- InLa4Te3 (No. 139): r2SCAN+rVV10 crystal density 6.38 g/cc, decomposition energy ΔEd (compound minus competing phases) -11 meV atom⁻¹, crystal binding energy relative to isolated atoms 4.92 eV per atom, total DOS at the Fermi energy 0.36 per eV per atom
- NiP3Si2 (No. 44): r²SCAN formation energy per atom -0.32 eV per atom
- Au7Zn (No. 12): r2SCAN+rVV10 net magnetization 0.00 μ_B/atom
- FeGa4Rh5 (No. 123): r²SCAN elongation of the crystal's equilibrium form 1, Wulff shape flatness 1.03, average surface energy of the equilibrium crystal shape 1.56 J m⁻², formation energy at a particle size of 5 nm -0.470 eV per atom, sphericity of the Wulff shape 0.92
- Ca7Al3N2 (Cmmm): r²SCAN formation energy per atom -0.59 eV per atom
- Al4Lu2RhSi2 (No. 139): r²SCAN net magnetization 0.00 μ_B/atom
- Pt2Si (No. 139): r²SCAN net magnetization 0.00 μ_B/atom
- SrSi6N8 (Imm2), (110) surface, atoms: as cut: r²SCAN semilocal IP 3.35 eV, semilocal EA -0.36 eV
- Ca24O36ReRu5 (No. 147): r²SCAN maximum local magnetic moment 1.20 μ_B, spontaneous magnetization 0.04 T, energy gain of the FM state over the most stable alternative spin configuration -29 meV per magnetic atom
- Al4CN12Zr16 (No. 186), non-spin-polarized: r²SCAN average volume per atom 13.9 Å3/atom
- AsSc3Te2 (No. 12): PBEsol γ (most stable face and termination) 0.54 J m⁻², work function ϕ of the energetically favoured termination of the easiest-to-form crystal face 3.56 eV
- FePd7 (No. 225), (100)-oriented surface: r²SCAN surface energy 1.77 J m⁻²
- LaIn3S6 (P21/m): r²SCAN formation energy per atom -1.18 eV per atom
- AgLu2Ni (No. 123), (001)-oriented surface: BEEF-vdW, on RPBE's structures H adsorption energy (BEEF-vdW) -0.45 eV, S adsorption energy (BEEF-vdW) -3.54 eV, BEEF-vdW adsorption energy difference (H minus S) 3.09 eV
- Cu5Ge2 (No. 63): r²SCAN crystal density 8.29 g/cc, decomposition energy ΔEd (compound minus competing phases) 73 meV atom⁻¹, crystal binding energy relative to isolated atoms 3.82 eV per atom, total DOS at the Fermi energy 0.34 per eV per atom
- antiperovskite Mn3InN (Pm-3m): r2SCAN+rVV10 incompressibility 108 GPa